DFT results

1. HfMoP in P-62m, (10-10) surface, 11.9 Å film: PET-MAD-S 1.6 (machine-learned potential) surface energy σ 2.36 J/m2
2. TaWGe2Si2 in Amm2: DFT-PBE mean density of states in a window of roughly ±0.4 eV centred on EF 0.268 states/eV per atom
3. Bi2Sb2SeTe5 in Pm, sheet, 2 layers: DFT (LDA) (remark: doubtful) ionization potential (IP) 5.32 eV
4. Al3BP4 in P-43m: DFT-PBEsol modulus of rigidity (Hill average) 58.17 GPa, aggregate Young's modulus Y (VRH) 146.2 GPa, energy of mixing ΔE_mix (reference states: BP and AlP, both in space group F-43m) 159.3 meV per atom, Poisson's ratio νH in the Hill approximation 0.256, HV (empirical estimate) 8.784 GPa, longitudinal sound velocity vl (polycrystalline) 8.445 km/s
5. ordered W0.5Mo0.5Se1.5Te0.5 in P3m1, vanadium-for-Mo substitution, 1 out of 4: PBE+D3(BJ) lattice constant a 3.344 Å, lattice parameter c 12.81 Å, average distance from the dopant site to its 6 nearest neighbors 2.489 Å, relative change in volume per atom -0.780 %
6. rutile iridium(IV) oxide(001) slab, d_slab = 6.4 Å: DFT-PBEsol (remark: doubtful: it includes the strain energy of another functional's geometry) surface energy σ 2.55 J/m2
7. ordered NaCl0.6I0.4 in C2/m: DFT-PBE theoretical direct gap Eg,dir 3.519 eV
8. In5GaTe2Se4, atomically thin sheet: DFT-PBE (remark: doubtful) ionization potential (IP) 5.51 eV
9. Co2Cu(100) slab in I4/mmm, d_slab = 3.8 Å: DFT-PBE net magnetic moment μ 1.25 μB/atom
10. PtTe(10-10) slab in P63/mmc, d_slab = 18.3 Å: DFT-PBE mean density of states in a window of roughly ±0.2 eV centred on EF 0.535 states/eV per atom
11. brezinaite (Cr3S4) in C2/m, (001) surface, 5.4 Å film: DFT-PBE mean NN distance 2.188 Å, extent of the slab's atomic coordinates along the surface normal 4.298 Å, minimum distance between any two atoms 2.129 Å
12. rock salt nickel monoxide(001) slab, d_slab = 10.2 Å: PBEsol+U (remark: doubtful: it includes the strain energy of another functional's geometry) surface energy σ 0.05 J/m2